Formula	Space group	System	Functional	V/N [Å³/atom]
In2AlP2As	P3m1	-	r²SCAN	24.7
In<sub>2</sub>ScLuN<sub>4</sub>	P2/m	-	vdW-DF-C09	12.5
Si2CN4	Aea2	+1% biaxial strain in the (001) plane	r²SCAN	13.4
SnCsSb	P3m1	-	GGA-PBEsol	39.9
Mo<sub>2</sub>WTiSi<sub>8</sub>	P4/mmm	-	rev-vdW-DF2	13.7
CuLiHf<sub>4</sub>	Cmmm	-	PET-OMat-S (machine-learned potential)	19.3
Co<sub>2</sub>LaB<sub>2</sub>	I4/mmm	3 GPa	HSE06	12.8
ordered PbGe<sub>0.25</sub>Sn<sub>0.75</sub>	Amm2	-2.4% (010) biaxial strain	r2SCAN+SOC	35.8
CaMg2P2	P-3m1	-	GGA-PBEsol	21.2
Mg<sub>3</sub>BeTe<sub>3</sub>S	Cm	-	r²SCAN	27.7
Mg<sub>4</sub>LaGe<sub>3</sub>	P4/mmm	-	r²SCAN	21.9
LaNiCuGa	R3m	+3% uniaxial strain along [1-100]	HSE06	19.3